{"formula": "Na3Os5Pb2", "sg": "P-3", "xc": "DFT (r2SCAN)", "volume per atom [A^3/atom]": 23.8}